First-principles data

N on O's site in amorphous InGaZnO4 of low density (5.53 g/cm³) by DFT-HSE06 (remark: a learned potential made the glass; not checked against measurements, and a related check on crystals missed; the sites that gave a value needn't be typical) => O vacancy filling energy standard deviation across sites (½N2 as the source, initial charge 0, final charge -1, Fermi energy at the CBM) 0.63 eV, O vacancy filling energy standard deviation across sites (½N2 as the source, initial charge +2, final charge -1, Fermi energy at the CBM) 0.82 eV
N_O defect in amorphous Ga2O3 by DFT-HSE06 (remark: a learned potential made the glass; not checked against measurements, and a related check on crystals missed) => O vacancy filling energy standard deviation across sites (½N2 as the source, initial charge 0, final charge -1, Fermi energy at the CBM) 0.49 eV, O vacancy filling energy standard deviation across sites (½N2 as the source, initial charge +2, final charge -1, Fermi energy at the CBM) 0.79 eV
single N-for-O substitution in an amorphous oxide with cation composition In:Ga:Zn = 4:2:3 by DD-PBE0 (remark: a learned potential made the glass; not checked against measurements, and a related check on crystals missed) => O vacancy filling energy standard deviation across sites (½N2 as the source, initial charge 0, final charge -1, Fermi energy at the CBM) 0.68 eV